Computed values

crystal & symmetry & method & K$_0$ [GPa] \\
\hline
Mg2MnRh3 & Cmmm & DFT-r2SCAN & 141 \\
BaCaFe$_4$O$_7$ & Cc & r2SCAN+U & 103 \\